DFT results

low-density non-crystalline InGaZnO₄ (mass density 5.53 g/cm³), O atom (bonded to 1 In, 1 Ga and 2 Zn at 1.95 to 2.14 Å), defect-free, quenched sample 7 | r2SCAN (remark: such values missed their lab check; a learned potential made the glass) | electric quadrupole coupling constant C_Q of the O-17 nucleus 1.95 MHz | electric field gradient asymmetry parameter 0.76
dehydrated a-SiO₂ surface carrying free OH groups (1.4 per nm²) alongside strained, exposed Si atoms, C atom (bonded to 2 H, C and N; one of 3 alike) of intact adsorbed NEt3, coverage 0.69 per nm² | HSE06 ΔSCF on r²SCAN+rVV10 geometries (remark: not checked against measurements; one small patch, and a learned potential made the glass; the surface is metastable, as it has a lower form) | core-level C 1s binding-energy shift (relative to C bonded to 2 H, N and C in gaseous NEt3) 1.07 eV
Cu/Cu(111), single adatom at an A-type step with alternating Cu and Sb edge atoms | RPBE (remark: the adatom is metastable, as it's lower once it enters or rearranges the surface; the added element's arrangement is assumed) | ΔE(terrace → step foot) -0.386 eV
cubic Al₃Sc (space group Pm-3m, #221), Ta on Sc's site at the antiphase boundary on (111), with a shift of 1/2[1-10] | PBEsol on rescaled r²SCAN geometries (VASP) (remark: not checked against measurements; the reference site may not be converged) | segregation energy at the site closest to the fault plane (negative = bound) -0.467 eV
elementary step *Zn(C₂H₅)₂ + *MoOF₄ → *Zn(C₂H₅)₂F + *MoOF₃ on the Mo(110) surface | RPBE//rev-vdW-DF2 (remark: this method puts whole depositions too far uphill; a bond is so stretched that an adsorbate may be little more than its pieces) | ΔEr (each adsorbed species calculated separately) -0.41 eV
appearance of I⁺ from gaseous SiFI₂ under electron impact (co-products: SiFI + 2 e⁻) | ωB97M-V//ωB97X-D3(BJ) (remark: not checked against measurements) | thermodynamic energy threshold E_thr at 0 K 11.52 eV
bare silicon (001) surface with a 2×1 reconstruction, band of the scissor of SiH2 bonded to Cl and Si (one mode per cell) at the reacting site after the step SiH3Cl(g) → SiH2Cl* + H* (at the two atoms of one dimer (bare Si and bare Si)), 2.4 nm² cell | PBEsol (remark: the product may have lower forms) | harm. freq. 878 cm⁻¹
β-Ga₂O₃, complex formed by Ga-site Si and a Ga vacancy (SiGa–VGa), charge -1, spin 1/2, on the Ga site with 4 O at a mean 1.84 Å and the Ga site with 4 O at a mean 1.84 Å, about Cs symmetry, nucleus: Ga with 4 O at 1.83 to 1.87 Å, 4.14 Å from the atom with the most spin, mean of 2 alike | DD-PBE0 on HSE06 geometries (remark: this charge is never the stable one) | spin density integrated over the atom's Voronoi cell 0.000 electrons
Si-O hydrolysis step in acidic wet etching of SiO₂ (modeled by the Si(OH)F₂-OSiH₃ cluster) with aqueous H₃O⁺, 3 further explicit waters, etchant at 1 mol/L, associative path | ωB97M-V/C-PCM//B3LYP-D4 (remark: this method missed its lab check; the change with temperature is unreliable; probably too high, as the hydronium must stay beside the bond) | log10 of the Eyring rate constant per bond (s⁻¹) at 80 °C and 1 M etchant -1.1 | log10 of the Eyring rate constant per bond (s⁻¹) at 160 °C and 1 M etchant -0.5
perovskite BaTiO₃ with 2 substitutional La_Ba and 1 V_Ba in 8 formula units, lowest arrangement found, stress-free, space group Cm, pseudocubic axes a ≤ b ≤ c | LDA (remark: not checked against measurements) | unit-cell dimension a 3.898 Å | cell parameter along the b axis 3.900 Å | c-axis lattice constant 3.900 Å | volume per formula unit 59.29 Å3 | average bond angle at anions shared by neighboring octahedra 172.2 degrees
A-La₂O₃, oxygen divacancy (VO–VO), charge -2, spin 1, on the O site with 6 La at a mean 2.73 Å and the O site with 4 La at a mean 2.39 Å, about Cs symmetry, nucleus: La with 7 O at 2.35 to 2.80 Å, 5.36 Å from the atom with the most spin, mean of 2 alike | r²SCAN on HSE06 geometries | spin density integrated over the atom's Voronoi cell 0.024 electrons
monoclinic HfO₂, complex formed by O-site S and a H interstitial (S_O–Hᵢ), charge +1, at a 3-fold site of O, C1 symmetry, atom: the defect's H, with 1 O and 1 Hf as neighbours | r2SCAN | largest principal self-force constant with all other atoms frozen 44.3 eV/Å² | middle eigenvalue of the on-site force-constant matrix with all other atoms held fixed 2.79 eV/Å² | minimum principal value of the onsite force-constant tensor Φii (all other atoms clamped) 2.12 eV/Å² | H − D isotopic difference in harmonic zero-point vibrational energy (ZPVE) 90 meV
SiMe4 adsorbed on bare Rh(111), coverage 1.01 per nm², intact | r²SCAN+rVV10 | E_def,surf 0.02 eV | E_def(adsorbate) 0.09 eV | interaction energy between the deformed adsorbate and the deformed surface -0.76 eV | non-local van der Waals contribution to the adsorption energy -0.46 eV
dissociation step *CH₃C(C)CHCCH₂ → *CH₃C(C)CH + *CH₂C on the (0001) facet of Ru | harmonic transition-state theory on optB88-vdW//rev-vdW-DF2 (remark: the same calculation in rev-vdW-DF2 missed its lab check on barriers) | log10 of the rate constant of the forward reaction in s⁻¹ at 200 °C 5.8 | log10 of the rate constant of the forward reaction in s⁻¹ at 300 °C 7.1 | log10 of the rate constant of the forward reaction in s⁻¹ at 400 °C 8.1 | common logarithm of the rate constant of the back reaction in s⁻¹ per site, at 300 °C and unit coverages 5.1
V_O complex with 2 N replacing 2 neighboring O, near the a-Al₂O₃/a-InGaZnO₄ interface, 0.6 Å into the amorphous Al2O3 from interface 1 | HISS (remark: one site in one model; a lower structure may be missing; a nearby site is lower; a lower state of another sort isn't counted; the defect moves or rebonds away from this site; includes a wider rearrangement of the stack; not checked against measurements) | passivation reaction energy (exothermic negative), chemical potentials from N₂ and O₂ molecules, Fermi level at midgap of amorphous InGaZnO₄ 8.77 eV
SiCl₄ adsorbed at the bare (1-102) face of α-Al₂O₃, coverage 0.82 per nm², intact | r²SCAN+rVV10 (remark: a bond of the surface opens) | net charge of the adsorbed species by Bader partitioning -0.05 e | vacuum level shift ΔE_vac due to adsorption 0.66 eV
beta-Si₃N₄, N vacancy (VN), on the N site with 3 Si neighbours at a mean 1.73 Å, net spin 0 μB at charge +3 and 1 μB at charge +2 | HSE06 (remark: one charge is never the lowest (negative U)) | mass-weighted structural difference ΔQ = (Σ mi ΔR_i²)^½ between charge states +3 and +2 3.93 amu^½ Å | largest shift in atomic position between the relaxed +3 and +2 charge states 0.42 Å
aqueous oxidation of the Si-Si bond of Si(OH)-Si under the dimer of a nine-atom cage cut from Si(100) and capped with H (a cluster model of silicon) by peracetic acid, 3 further explicit waters, etchant at 1 mol/L, multistep oxidation | ωB97M-V/SMD//B3LYP-D4 (remark: this method missed its lab check; the change with temperature is unreliable) | Gibbs free energy barrier at 80 °C (largest rise from the reactants or any preceding minimum) 90.4 kJ mol⁻¹ | log10 of the Eyring rate constant per bond (s⁻¹) at 80 °C and 1 M etchant -0.5
hexagonal Co (space group P6₃/mmc, #194), cleavage through a sheet of Te on Co sites in the (0001) plane, 4.78 Te per nm² or 1 per 4 primitive cells of the plane, neutral cell, cut between atomic planes 1.98 Å apart | PBEsol | largest local moment μ_max for a cleavage gap opened by 0.25 Å without relaxation 1.71 μB | largest local moment μ_max for a cleavage gap opened by 0.45 Å without relaxation 1.74 μB | largest local moment μ_max for a cleavage gap opened by 0.49 Å without relaxation 1.74 μB | largest local moment μ_max for a cleavage gap opened by 0.65 Å without relaxation 1.75 μB | largest local moment μ_max for a cleavage gap opened by 0.9 Å without relaxation 1.76 μB | largest local moment μ_max for a cleavage gap opened by 1.4 Å without relaxation 1.77 μB
gas-phase reaction AlH2(NMe2) → AlH(NMe2) + H | ωB97M-V//PBE0-D3(BJ) (remark: not checked against measurements) | bond dissociation enthalpy (BDE) at 298 K 367.9 kJ mol⁻¹ | free energy change ΔG for the reaction at 298 K, 1 bar 332 kJ mol⁻¹ | free energy change ΔG for the reaction at 500 K, 1 bar 306 kJ mol⁻¹ | free energy change ΔG for the reaction at 700 K, 1 bar 281 kJ mol⁻¹
gaseous ZrCl(OMe), name: chloro(methoxo)zirconium | ωB97M-V//ωB97X-D3(BJ) | Zr 5s character of the excess-electron orbital in the relaxed anion 67 % | Zr 4d character of the excess-electron orbital in the relaxed anion 27 % | residual weight of the relaxed anion's extra-electron orbital after projecting out the occupied free-atom shells 5 % | rms radius of the anion orbital holding the extra electron after geometry relaxation 2.4 Å
stack of α-In2Se3 (fourfold side down), α-In2Se3 (fourfold side down) and α-In2Se3 (fourfold side up) (bottom to top) in AbBcA CaAbC BaCcB stacking, sites lettered from the bottom, anions in capitals | rev-vdW-DF2 (remark: not checked against measurements; rough, as the gap is nearly or fully closed) | valence-band maximum (VBM) vs. vacuum above the slab -5.238 eV | conduction-band minimum (CBM) measured from the upper-surface vacuum level -5.312 eV
host Al-O bond close to the interface of an amorphous HfO₂ film on amorphous Al₂O₃, 0.3 Å into the amorphous Al2O3 from interface 2, total charge 0, reaction: Al-O + H2O → Al-OH + H-O | r2SCAN (remark: one path at one site in one model; only H's modes are counted; not checked against measurements) | zero-point energy contribution to the forward reaction barrier for hydrogen (¹H) -0.150 eV | ΔZPE of the forward barrier for D -0.106 eV | zero-point energy correction to the reverse barrier for hydrogen -0.124 eV | ZPE(transition state) − ZPE(final state) for deuterium -0.088 eV | change in reaction energy due to zero-point energy, for hydrogen -0.025 eV | ΔE_ZPE (reaction, D) -0.018 eV
SiC (space group F-43m), S on Si's site at the extrinsic stacking fault on (111), charge 0 | r2SCAN (remark: not checked against measurements; a lower structure may be missing) | segregation energy at the site closest to the fault plane (negative = bound) 0.096 eV | ΔE_seg (most favorable site near the fault, negative = segregation favored) 0.079 eV | change in fault energy per 1% of sites, estimated for a dilute random solid solution 8.8 mJ/m²
loss of one Cl atom from adsorbed SiCl₄ to the surface, forming SiCl₃* and Cl*, on Si-terminated CoSi₂(111) | rev-vdW-DF2 (remark: not checked against measurements) | ΔEr (each adsorbed species calculated separately) -0.87 eV
AlH₂Cl* → AlHCl* + H* on the Al-terminated θ-CuAl₂(001) surface | harmonic transition-state theory on rev-vdW-DF2 (remark: this method missed its lab check on barriers) | log10 of the rate constant of the forward reaction in s⁻¹ at 200 °C 9.2 | log10 of the rate constant of the forward reaction in s⁻¹ at 300 °C 9.9 | log10 of the rate constant of the forward reaction in s⁻¹ at 400 °C 10.4 | common logarithm of the rate constant of the back reaction in s⁻¹ per site, at 300 °C and unit coverages 10.8 | log10 of the probability of reaction per surface impingement from the gas at 300 °C 0.0
Ag(100) + 12.0 Cl/nm² (adsorbed on the bare surface), reaction 1/2 Cl2(g) → Cl(surface), 1.33 nm² cell | r²SCAN+rVV10 (remark: this method missed its lab check; a rebuilt layer, which a real surface needn't reach) | coverage-averaged reaction energy, 0 → this coverage -1.66 eV | mean differential reaction energy over the coverage step from 9.0 per nm² to this coverage -1.36 eV
gas-phase reaction LaCl3(NH3) → LaCl3 + NH3 | PBE0-D3(BJ) | length of the La-N bond to the dissociating ligand before dissociation 2.603 Å | overall Wiberg-Mayer bond order between the leaving ligand and the rest of the complex 0.41 | relaxed bond stiffness (inverse compliance) of the bond being cleaved 71 N/m | QTAIM charge of the leaving ligand in the reactant 0.09 e | vertical electronic dissociation energy (unrelaxed fragments) 126 kJ mol⁻¹
layered hexagonal (held flat) Al0.75Sc0.25N with P on 8.33% of the anion sites, stress-free, one quasi-random Al36Sc12P4N44 cell | r²SCAN+rVV10 | volume per cation site 22.62 Å3 | unit-cell c/a ratio 1.282
isolated slab with 8 metal-atom layers built from bulk ferroelectric Pca21 Hf₀.₅Zr₀.₅O₂ in the (001) orientation, polar axis c, Hf and Zr in alternate planes, 1×2 cell, with 1 × (O²⁻ added on the positive face and O²⁻ taken off on the negative face) per 53 Å² cell | r²SCAN+rVV10 (remark: not checked against measurements) | CN_eff (cation layer 7 from the polarization's positive face) 6.4 | CN_eff (cation layer 8 from the polarization's positive face) 5.1